## amorphous phase of In-Ga-Zn-O with 1:3:6 cation stoichiometry, Zn atom (neighbours O at 1.93, 1.98, 2.02 and 2.19 Å; H at 1.80 Å; nearest metal Zn at 2.85 Å; 1.8 Å from the defect) at interstitial H (charge 0; as H on metal; nearest metals Zn at 1.8 Å, Zn at 1.8 Å, Ga at 2.4 Å, Ga at 2.7 Å and Zn at 3.0 Å)
HSE06 on r2SCAN geometries results
remark: a learned potential made the glass; the structure isn't a minimum in HSE06; the isotropic part lacks core polarization; this form is never the stable one in HSE06
A$_{iso}$(⁶⁷Zn): -34.8 MHz
principal value of A(⁶⁷Zn) with the smallest magnitude: -22.6 MHz
zinc-67 principal hyperfine parameter A of intermediate magnitude: -38.3 MHz
largest-magnitude principal component of the zinc-67 hyperfine interaction: -43.6 MHz

## amorphous phase of In-Ga-Zn-O with 2:1:1 cation stoichiometry, Zn atom (neighbours O at 1.90, 1.98 and 1.99 Å; H at 1.80 Å; nearest metal Zn at 2.70 Å; 1.8 Å from the defect) at an O vacancy holding one H (charge 0; as H on metal; the missing O was bonded to 1 In, 1 Ga and 1 Zn; nearest metals Zn at 2.0 Å, Ga at 2.2 Å, In at 2.2 Å, Ga at 3.0 Å and Zn at 3.5 Å)
r2SCAN results
remark: not checked against measurements; a learned potential made the glass; the structure isn't a minimum in HSE06; it may ionize in a larger cell; the isotropic part lacks core polarization; this form is never the stable one in HSE06
A$_{iso}$(⁶⁷Zn): 28.7 MHz
principal value of A(⁶⁷Zn) with the smallest magnitude: 25.2 MHz
zinc-67 principal hyperfine parameter A of intermediate magnitude: 26.5 MHz
largest-magnitude principal component of the zinc-67 hyperfine interaction: 34.5 MHz

## amorphous phase of In-Ga-Zn-O with 5:1:6 cation stoichiometry, Zn atom (neighbours O at 1.96, 1.97, 1.97 and 2.14 Å; H at 1.73 Å; nearest metal Zn at 2.65 Å; 1.73 Å from the defect) at interstitial H (charge 0; as H on metal; nearest metals Zn at 1.7 Å, Zn at 1.7 Å, In at 3.0 Å, Ga at 3.3 Å and Zn at 3.7 Å)
LAK on r2SCAN geometries results
remark: a learned potential made the glass; the structure isn't a minimum in HSE06; the isotropic part lacks core polarization; this form is never the stable one in HSE06
A$_{iso}$(⁶⁷Zn): -42.9 MHz
principal value of A(⁶⁷Zn) with the smallest magnitude: -24.0 MHz
zinc-67 principal hyperfine parameter A of intermediate magnitude: -43.4 MHz
largest-magnitude principal component of the zinc-67 hyperfine interaction: -61.4 MHz

## amorphous phase of InGaZnO$_4$ (3 K/ps quench), Zn atom (neighbours O at 1.87, 1.98, 2.02 and 2.43 Å; H at 1.70 Å; nearest metal Zn at 2.80 Å; 1.7 Å from the defect) at an O vacancy holding one H (charge 0; as H on metal; the missing O was bonded to 2 In, 1 Ga and 1 Zn; nearest metals In at 1.6 Å, Ga at 2.3 Å, Zn at 2.3 Å, In at 2.4 Å and Ga at 3.4 Å)
LAK on r2SCAN geometries results
remark: not checked against measurements; a learned potential made the glass; it may ionize in a larger cell; the isotropic part lacks core polarization; this form is never the stable one in HSE06
A$_{iso}$(⁶⁷Zn): 23.6 MHz
principal value of A(⁶⁷Zn) with the smallest magnitude: 21.2 MHz
zinc-67 principal hyperfine parameter A of intermediate magnitude: 21.8 MHz
largest-magnitude principal component of the zinc-67 hyperfine interaction: 27.9 MHz

## amorphous phase of In-Ga-Zn-O with 2:1:2 cation stoichiometry, Zn atom (neighbours O at 1.95, 1.97 and 2.04 Å; nearest metal Zn at 2.82 Å; 1.81 Å from the defect) with the most spin in its sphere at an O vacancy (charge +1; the missing O was bonded to 2 In and 2 Zn; nearest metals Zn at 1.8 Å, Zn at 1.9 Å, In at 2.2 Å, In at 2.6 Å and Ga at 3.3 Å)
HSE06 on r2SCAN geometries results
remark: not checked against measurements; a learned potential made the glass; it may ionize in a larger cell; the isotropic part lacks core polarization; this form is never the stable one in HSE06
A$_{iso}$(⁶⁷Zn): 235 MHz
principal value of A(⁶⁷Zn) with the smallest magnitude: 225 MHz
zinc-67 principal hyperfine parameter A of intermediate magnitude: 228 MHz
largest-magnitude principal component of the zinc-67 hyperfine interaction: 253 MHz

## amorphous gallium-zinc oxide (1:1 Ga:Zn), Zn atom (neighbours O at 1.89, 1.90, 1.95 and 2.34 Å; nearest metal Zn at 3.05 Å; 4.89 Å from the defect) at an O vacancy (charge +1; the missing O was bonded to 2 Ga and 2 Zn; nearest metals Zn at 1.9 Å, Ga at 2.0 Å, Ga at 2.5 Å, Zn at 2.6 Å and Zn at 3.1 Å)
r2SCAN results
remark: not checked against measurements; a learned potential made the glass; the isotropic part lacks core polarization; this form is never the stable one in HSE06
A$_{iso}$(⁶⁷Zn): 13.2 MHz
principal value of A(⁶⁷Zn) with the smallest magnitude: 12.4 MHz
zinc-67 principal hyperfine parameter A of intermediate magnitude: 12.7 MHz
largest-magnitude principal component of the zinc-67 hyperfine interaction: 14.4 MHz

## amorphous gallium-zinc oxide (1:5 Ga:Zn), Zn atom (neighbours O at 1.92, 1.98 and 2.02 Å; H at 1.72 Å; nearest metal Ga at 2.96 Å; 1.72 Å from the defect) at an O vacancy holding one H (charge 0; as H on metal; the missing O was bonded to 1 Ga and 3 Zn; nearest metals Ga at 1.7 Å, Zn at 2.0 Å, Zn at 2.0 Å, Zn at 2.2 Å and Zn at 3.1 Å)
LAK on r2SCAN geometries results
remark: not checked against measurements; a learned potential made the glass; the isotropic part lacks core polarization; this form is never the stable one in HSE06
A$_{iso}$(⁶⁷Zn): 9.6 MHz
principal value of A(⁶⁷Zn) with the smallest magnitude: 7.8 MHz
zinc-67 principal hyperfine parameter A of intermediate magnitude: 8.6 MHz
largest-magnitude principal component of the zinc-67 hyperfine interaction: 12.4 MHz

## amorphous In-Ga-Zn oxide (In:Ga:Zn = 1:3:2), Zn atom (neighbours O at 1.90, 1.94, 2.02 and 2.15 Å; nearest metal Zn at 2.78 Å; 1.58 Å from the defect) at an O vacancy (charge +1; the missing O was bonded to 2 Ga and 2 Zn; nearest metals Zn at 1.6 Å, Ga at 1.8 Å, Ga at 2.3 Å, Zn at 2.4 Å and Ga at 3.4 Å)
HSE06 on r2SCAN geometries results
remark: not checked against measurements; a learned potential made the glass; the isotropic part lacks core polarization; this form is never the stable one in HSE06
A$_{iso}$(⁶⁷Zn): 57.3 MHz
principal value of A(⁶⁷Zn) with the smallest magnitude: 51.1 MHz
zinc-67 principal hyperfine parameter A of intermediate magnitude: 52.8 MHz
largest-magnitude principal component of the zinc-67 hyperfine interaction: 67.8 MHz

## amorphous indium-zinc oxide (1:3 In:Zn), Zn atom (neighbours O at 1.94, 1.97, 2.03 and 2.24 Å; nearest metal Zn at 2.75 Å; 2.28 Å from the defect) at an O vacancy (charge +1; the missing O was bonded to 2 In and 2 Zn; nearest metals In at 1.8 Å, Zn at 2.3 Å, In at 2.6 Å, Zn at 3.2 Å and Zn at 3.3 Å)
r2SCAN results
remark: not checked against measurements; a learned potential made the glass; it may ionize in a larger cell; the isotropic part lacks core polarization; this form is never the stable one in HSE06
A$_{iso}$(⁶⁷Zn): 17.1 MHz
principal value of A(⁶⁷Zn) with the smallest magnitude: 15.0 MHz
zinc-67 principal hyperfine parameter A of intermediate magnitude: 16.3 MHz
largest-magnitude principal component of the zinc-67 hyperfine interaction: 20.0 MHz

## amorphous phase of In-Ga-Zn-O with 1:1:2 cation stoichiometry, Zn atom (neighbours O at 1.90, 1.98, 1.98 and 2.05 Å; nearest metal Zn at 2.93 Å; 2.38 Å from the defect) at interstitial H (charge 0; as H on metal; nearest metals Zn at 1.8 Å, Zn at 2.4 Å, Zn at 2.4 Å, Zn at 2.7 Å and Zn at 3.1 Å)
HSE06 on r2SCAN geometries results
remark: a learned potential made the glass; the isotropic part lacks core polarization; this form is never the stable one in HSE06
A$_{iso}$(⁶⁷Zn): -14.1 MHz
principal value of A(⁶⁷Zn) with the smallest magnitude: -11.8 MHz
zinc-67 principal hyperfine parameter A of intermediate magnitude: -14.2 MHz
largest-magnitude principal component of the zinc-67 hyperfine interaction: -16.4 MHz

## amorphous phase of In-Ga-Zn-O with 2:1:3 cation stoichiometry, Zn atom (neighbours O at 1.89, 1.95, 2.05 and 2.13 Å; nearest metal Ga at 2.75 Å; 2.56 Å from the defect) at interstitial H (charge 0; as H on metal; nearest metals Zn at 1.8 Å, Zn at 1.9 Å, Zn at 2.6 Å, Ga at 2.6 Å and Zn at 3.0 Å)
LAK on r2SCAN geometries results
remark: a learned potential made the glass; the structure isn't a minimum in HSE06; the isotropic part lacks core polarization; this form is never the stable one in HSE06
A$_{iso}$(⁶⁷Zn): -8.9 MHz
principal value of A(⁶⁷Zn) with the smallest magnitude: -8.7 MHz
zinc-67 principal hyperfine parameter A of intermediate magnitude: -8.9 MHz
largest-magnitude principal component of the zinc-67 hyperfine interaction: -9.1 MHz

## amorphous In-Ga-Zn oxide (In:Ga:Zn = 1:1:4), Zn atom (neighbours O at 1.88, 1.91 and 1.93 Å; nearest metal Zn at 2.87 Å; 2.27 Å from the defect) at an O vacancy (charge +1; the missing O was bonded to 4 Zn; nearest metals Zn at 1.9 Å, Zn at 2.1 Å, Zn at 2.3 Å, Zn at 3.1 Å and In at 3.5 Å)
LAK on r2SCAN geometries results
remark: not checked against measurements; a learned potential made the glass; the isotropic part lacks core polarization; this form is never the stable one in HSE06
A$_{iso}$(⁶⁷Zn): -1.0 MHz
principal value of A(⁶⁷Zn) with the smallest magnitude: -2.1 MHz
zinc-67 principal hyperfine parameter A of intermediate magnitude: 5.2 MHz
largest-magnitude principal component of the zinc-67 hyperfine interaction: -6.2 MHz

## amorphous Ga-Zn oxide (Ga:Zn = 1:2), Zn atom (neighbours O at 1.93, 1.95 and 2.00 Å; H at 1.69 Å; nearest metal Zn at 3.02 Å; 1.69 Å from the defect) at interstitial H (charge 0; as H on metal; nearest metals Zn at 1.6 Å, Zn at 1.7 Å, Ga at 2.6 Å, Zn at 2.7 Å and Zn at 2.9 Å)
LAK on r2SCAN geometries results
remark: a learned potential made the glass; the structure isn't a minimum in HSE06; the isotropic part lacks core polarization; this form is never the stable one in HSE06
A$_{iso}$(⁶⁷Zn): -16.5 MHz
principal value of A(⁶⁷Zn) with the smallest magnitude: -6.5 MHz
zinc-67 principal hyperfine parameter A of intermediate magnitude: -17.8 MHz
largest-magnitude principal component of the zinc-67 hyperfine interaction: -25.1 MHz

## amorphous indium-zinc oxide (1:2 In:Zn), Zn atom (neighbours O at 1.89, 1.95 and 1.99 Å; nearest metal Zn at 2.58 Å; 1.8 Å from the defect) with the most spin in its sphere at an O vacancy (charge +1; the missing O was bonded to 3 In and 2 Zn; nearest metals Zn at 1.8 Å, In at 2.2 Å, In at 2.4 Å, Zn at 2.5 Å and In at 2.7 Å)
HSE06 on r2SCAN geometries results
remark: not checked against measurements; a learned potential made the glass; it may ionize in a larger cell; the isotropic part lacks core polarization; this form is never the stable one in HSE06
A$_{iso}$(⁶⁷Zn): 213 MHz
principal value of A(⁶⁷Zn) with the smallest magnitude: 204 MHz
zinc-67 principal hyperfine parameter A of intermediate magnitude: 204 MHz
largest-magnitude principal component of the zinc-67 hyperfine interaction: 230 MHz

## amorphous phase of In-Ga-Zn-O with 1:4:1 cation stoichiometry, Zn atom (neighbours O at 1.89, 1.89, 2.15 and 2.32 Å; nearest metal Ga at 2.79 Å; 4.29 Å from the defect) at an O vacancy (charge +1; the missing O was bonded to 1 In and 2 Ga; nearest metals Ga at 1.7 Å, Ga at 2.2 Å, In at 2.5 Å, Ga at 3.1 Å and Ga at 3.4 Å)
LAK on r2SCAN geometries results
remark: not checked against measurements; a learned potential made the glass; the isotropic part lacks core polarization; this form is never the stable one in HSE06
A$_{iso}$(⁶⁷Zn): 14.3 MHz
principal value of A(⁶⁷Zn) with the smallest magnitude: 13.6 MHz
zinc-67 principal hyperfine parameter A of intermediate magnitude: 14.2 MHz
largest-magnitude principal component of the zinc-67 hyperfine interaction: 15.0 MHz

## amorphous indium-zinc oxide (2:1 In:Zn), Zn atom (neighbours O at 1.97, 1.97, 1.98, 2.17 and 2.27 Å; nearest metal Zn at 2.99 Å; 2.39 Å from the defect) at interstitial H (charge 0; as H on metal; nearest metals Zn at 1.7 Å, Zn at 2.4 Å, In at 2.8 Å, In at 3.1 Å and Zn at 3.2 Å)
r2SCAN results
remark: a learned potential made the glass; the structure isn't a minimum in HSE06; the isotropic part lacks core polarization; this form is never the stable one in HSE06
A$_{iso}$(⁶⁷Zn): -12.5 MHz
principal value of A(⁶⁷Zn) with the smallest magnitude: -11.6 MHz
zinc-67 principal hyperfine parameter A of intermediate magnitude: -12.8 MHz
largest-magnitude principal component of the zinc-67 hyperfine interaction: -13.2 MHz